Compound	Symmetry	Theory	Remark	E$_{form}$ [eV per atom]
SnGeBi$_2$Se$_5$	Cm	PET-OMAD-S (machine-learned potential)	-	-0.33
AgMg$_3$Sr$_4$	P4/mmm	r2SCAN meta-GGA	-	-0.09
CdHg3As8	C222	HSE06 hybrid DFT	doubtful: it includes the strain energy of another functional's geometry	-0.04
Ga$_2$In$_3$MgO$_8$	Imm2	AM05	doubtful: it includes the strain energy of another functional's geometry	-1.75
CaRhBi	Pnma	rev-vdW-DF2	doubtful: it includes the strain energy of another functional's geometry	-0.35
PtHf$_2$Si$_3$	Fmmm	r2SCAN meta-GGA	-	-0.71
In$_4$AuCu$_3$Zr$_4$	P-43m	r2SCAN meta-GGA	-	-0.39
Hf$_3$Y$_2$La$_2$	Amm2	HSE06 hybrid DFT	-	0.20
ZnBa$_2$	I4/mcm	HSE06 hybrid DFT	doubtful: it includes the strain energy of another functional's geometry	-0.06
Ir$_2$Lu$_5$	C2/c	HSE06 hybrid DFT	doubtful: it includes the strain energy of another functional's geometry	-0.78
ordered PbS$_{0.5}$Se$_{0.5}$	P4/nmm	GGA-PBEsol	-	-0.54
BiSnAg	R-3m	DFT-LDA	-	0.12
SnPb$_4$SeTe$_4$	R-3m	r²SCAN+rVV10	-	-0.48
Y$_3$Se$_2$	R-3c	HSE06 hybrid DFT	doubtful: it includes the strain energy of another functional's geometry	-1.51
TiCu5Au4	C2/m	DFT-LDA	doubtful: it includes the strain energy of another functional's geometry	-0.10
Na2MoCl4F2	C2/m	DFT-LDA	doubtful: it includes the strain energy of another functional's geometry	-2.10